Computed values

crystal & system & functional & remark & result \\
\hline
rutile TiO2 with 1 Ga for Ti and 1 Sb for Ti in 16 formula units & lowest arrangement found, stress-free, space group Fmm2, the ideal rutile cell's axes a ≤ b & LDA & not checked against measurements & a 4.559 angstrom; cell length b 4.559 angstrom; unit-cell dimension c 2.932 angstrom; V$_{cell}$/Z 30.47 Å3; largest cell-angle deviation Δθ$_{max}$ from 90° 0.1 degrees \\
cubic rocksalt (B1) AlN with beryllium and germanium substituting 12.5% and 12.5% of the cations, respectively & fully relaxed, single Al$_{36}$Be$_{6}$Ge$_{6}$N$_{48}$ SQS & r2SCAN & not checked against measurements & lattice constant a 4.043 angstrom \\
zinc blende BeO with Zn on 16.7% of the cation sites & stress-free, one quasi-random Be40Zn8O48 cell & PBEsol & not checked against measurements & lattice constant a 3.925 angstrom \\
AlN with dual cation substitution by Mg (16.7%) and Ti (16.7%) in the layered-hexagonal (h-BN-type) phase, layers held planar & pinned to the wurtzite polymorph's (0001) surface mesh, biaxial in-plane strain of +2%, cation disorder from a single Al$_{32}$Mg$_{8}$Ti$_{8}$N$_{48}$ SQS & r2SCAN & not checked against measurements & lattice constant a 3.253 angstrom; cell length c 4.330 angstrom \\
zinc blende GaN co-doped with 4.17% Li and 4.17% P on the cation sites & fully relaxed, single Ga$_{44}$Li$_{2}$P$_{2}$N$_{48}$ SQS & LDA & not checked against measurements & lattice constant a 4.441 angstrom \\
layered hexagonal (held flat) AlN with C on 4.17% of the anion sites and O on 4.17% of the anion sites & unstrained Al$_{48}$C$_{2}$N$_{44}$O$_{2}$ supercell & r2SCAN+rVV10 & not checked against measurements & lattice constant a 3.292 angstrom; cell length c 4.157 angstrom \\
KNbO$_{3}$ perovskite & coherent (110) layer, biaxial misfit strain u$_{m}$ = +2%, Cm phase, pseudo-cubic axes ordered a ≤ b & LDA & not checked against measurements; functionals give different space groups; one mode may be slightly unstable & a 3.973 angstrom; cell length b 3.976 angstrom; unit-cell dimension c 4.043 angstrom; V$_{cell}$/Z 63.83 Å3; mean interoctahedral B–X–B bond angle 172.1 degrees; largest cell-angle deviation Δθ$_{max}$ from 90° 2.0 degrees \\
perovskite BaZrO$_{3}$ with 1 Y substituting for Zr and 1 H interstitial per 8 formula units & zero-stress geometry in P1, lowest-energy atomic arrangement found, axes chosen so that a$_{pc}$ ≤ b$_{pc}$ ≤ c$_{pc}$ & LDA & not checked against measurements & a 4.147 angstrom; cell length b 4.170 angstrom; unit-cell dimension c 4.189 angstrom; V$_{cell}$/Z 72.43 Å3; mean interoctahedral B–X–B bond angle 167.3 degrees; largest cell-angle deviation Δθ$_{max}$ from 90° 0.5 degrees \\
zinc blende GaN with P on 2.08% of the anion sites & stress-free, Ga48PN47 cell & PBEsol & not checked against measurements & lattice constant a 4.517 angstrom \\
zinc blende GaN co-doped with 6.25% Mg and 2.08% W on the cation sites & fully relaxed, single Ga$_{44}$Mg$_{3}$WN$_{48}$ SQS & r2SCAN & not checked against measurements & lattice constant a 4.518 angstrom \\
rock-salt CaO with 1 Sr for Ca in 16 formula units & stress-free, space group Im-3m, pseudocubic axes a ≤ b ≤ c & PBEsol & not checked against measurements & a 4.789 angstrom; cell length b 4.789 angstrom; unit-cell dimension c 4.789 angstrom; V$_{cell}$/Z 27.46 Å3 \\
layered hexagonal phase of ZnO with a cadmium cation fraction of 25%, constrained to stay flat & pinned to the wurtzite polymorph's (0001) surface mesh, biaxial in-plane strain of 0%, cation disorder from a single Zn$_{36}$Cd$_{12}$O$_{48}$ SQS & r2SCAN+rVV10 & not checked against measurements & lattice constant a 3.319 angstrom; cell length c 4.780 angstrom \\
polar orthorhombic (Pca21) HfO2 with Mg on 6.25% of the cation sites and compensating vacancies on 3.12% of the O sites & (001) film at -2% biaxial strain, one quasi-random Hf30Mg2O62 cell & PBEsol & not checked against measurements & lattice constant a 5.099 angstrom; b-axis length 4.923 angstrom; cell length c 5.124 angstrom \\
cubic rocksalt (B1) Al$_{0.75}$Sc$_{0.25}$N with zinc and hafnium substituting 8.33% and 8.33% of the cations, respectively & fully relaxed, single Al$_{28}$Sc$_{12}$Hf$_{4}$Zn$_{4}$N$_{48}$ SQS & LDA & not checked against measurements & lattice constant a 4.207 angstrom \\
perovskite SrZrO3 with 1 Zn for Sr in 8 formula units & stress-free, space group Pm, pseudocubic axes a ≤ b ≤ c & r2SCAN+rVV10 & not checked against measurements & a 4.076 angstrom; cell length b 4.087 angstrom; unit-cell dimension c 4.091 angstrom; V$_{cell}$/Z 68.14 Å3; mean interoctahedral B–X–B bond angle 153.0 degrees; largest cell-angle deviation Δθ$_{max}$ from 90° 1.0 degrees \\
rock salt GaN with Li on 4.17% of the cation sites and Ta on 4.17% of the cation sites & stress-free, one quasi-random Ga44Li2Ta2N48 cell & LDA & not checked against measurements & lattice constant a 4.198 angstrom \\
rock salt ZnO with Li on 16.7% of the cation sites and Y on 16.7% of the cation sites & stress-free, one quasi-random Zn32Li8Y8O48 cell & LDA & not checked against measurements & lattice constant a 4.308 angstrom \\
cell of 16 MgO formula units in the NaCl structure with 8 Zn substituting for Mg & single SQS, zero stress, space group P1, pseudocubic axes with a ≤ b ≤ c & PBEsol & not checked against measurements & a 4.238 angstrom; cell length b 4.240 angstrom; unit-cell dimension c 4.240 angstrom; V$_{cell}$/Z 19.05 Å3; largest cell-angle deviation Δθ$_{max}$ from 90° 0.1 degrees \\
perovskite CaTiO$_{3}$:Zn,La (1 Zn_Ti + 2 La_Ca per 8 f.u.) & zero-stress geometry in P1, lowest-energy atomic arrangement found, axes chosen so that a$_{pc}$ ≤ b$_{pc}$ ≤ c$_{pc}$ & PBEsol & not checked against measurements & a 3.831 angstrom; cell length b 3.845 angstrom; unit-cell dimension c 3.858 angstrom; V$_{cell}$/Z 56.83 Å3 \\
perovskite BaTiO3 with 1 Bi for Ba and 1 Li for Ba in 8 formula units & lowest arrangement found, stress-free, space group P4mm, pseudocubic axes a ≤ b ≤ c & LDA & not checked against measurements & a 3.901 angstrom; cell length b 3.901 angstrom; unit-cell dimension c 4.013 angstrom; V$_{cell}$/Z 61.07 Å3; mean interoctahedral B–X–B bond angle 171.7 degrees \\
polar orthorhombic (Pca21) Hf$_{0.75}$Zr$_{0.25}$O$_{2}$ with Ti on 6.25% of the cation sites & fully relaxed, single Hf$_{23}$Zr$_{7}$Ti$_{2}$O$_{64}$ SQS & r2SCAN+rVV10 & not checked against measurements & lattice constant a 5.231 angstrom; b-axis length 5.008 angstrom; cell length c 5.039 angstrom \\
Li-Ti co-doped wurtzite GaN with 8.33% Li and 16.7% Ti on the cation sites & fully relaxed, single Ga$_{36}$Ti$_{8}$Li$_{4}$N$_{48}$ SQS & r2SCAN+rVV10 & not checked against measurements & lattice constant a 3.206 angstrom; cell length c 5.149 angstrom \\
ZnO (wurtzite), Cd content 8.33% of cation sites & (0001) film, in-plane biaxial strain +2%, a single quasi-random Zn$_{44}$Cd$_{4}$O$_{48}$ configuration & r2SCAN & not checked against measurements & lattice constant a 3.332 angstrom; cell length c 5.131 angstrom \\
cation-deficient rocksalt Zn$_{0.67}$Mg$_{0.33}$O with 4.17% Si and 4.17% compensating vacancies on the cation sublattice & fully relaxed, single Zn$_{28}$Mg$_{16}$Si$_{2}$O$_{48}$ SQS & r2SCAN+rVV10 & not checked against measurements & lattice constant a 4.217 angstrom \\